First-principles data

Within r²SCAN, a Sc6MoAs2(10-10) slab [P-62m] (t_film = 12.6 Å) is found to have a near-Fermi-level density of states (DOS, window half-width ≈ 0.2 eV) of 0.758 states/eV per atom.
an YbPdZn(001) slab [Pnma] (t_film = 15.6 Å) was studied in N12, where its near-Fermi-level density of states (DOS, window half-width ≈ 0.2 eV) equals 0.412 states/eV per atom.
Within optB88-vdW, a Mg2Sc2Pd(110) slab [I4/mmm] (t_film = 6.9 Å) (remark: doubtful) is found to have a near-Fermi-level density of states (DOS, window half-width ≈ 0.2 eV) of 0.927 states/eV per atom.
A (0001) thin film of CrCo3 (slab thickness of about 8 Å) was studied in mBEEF (remark: doubtful), where its near-Fermi-level density of states (DOS, window half-width ≈ 0.2 eV) equals 0.832 states/eV per atom, its spin polarization near EF equals -51.55 % and its largest atomic spin magnetic moment equals 2.737 μ_B.